Calculated properties

compound  case  theory  remark  ΔE$_{seg}$ for the lowest-energy segregation site, bulk HfO$_2$ substitutional reference (negative = attractive) [eV]
La at a Hf site in the (100) twin boundary of the monoclinic HfO$_2$ polymorph  charge -1, one solute atom per 1.10 nm²  DFT (r2SCAN)  not checked against measurements; no finite-size charge correction  -0.13